First-principles data

When Cl on O's site (1.9 Å into the amorphous HfO2 from the electrode's outer plane; nearest its centre are Cl at 0.0 Å, Al at 2.2 Å and Hf at 2.6 Å) in a stack of Ti3AlC(001)/amorphous HfO2/Ti3AlC(001) is calculated with PBEsol on r2SCAN geometries (remark: atoms' shifts narrowly missed their lab check; one small model of the interface; the stack's own moments are left out), the Al 2p ΔBE due to the defect (initial state, single atom, r = 2.2 Å from the defect centre) is -0.11 eV, the defect-induced Hf 4f BE shift without final-state effects (mean of 2 atoms 2.6 Å from the defect center) is 0.23 eV, the O 1s ΔBE due to the defect (initial state, single atom, r = 2.6 Å from the defect centre) is 0.00 eV, the O 1s ΔBE due to the defect (initial state, single atom, r = 2.8 Å from the defect centre) is 0.20 eV, the defect-induced O 1s core-level binding energy shift (initial-state approximation, single atom at 3.0 Å from the defect centre, lower-valued of 2 groups there) is 0.01 eV and the defect-induced O 1s XPS binding energy shift in the initial-state approximation for the one atom of the higher-valued of 2 types located 3.0 Å from the center of the defect is 0.08 eV.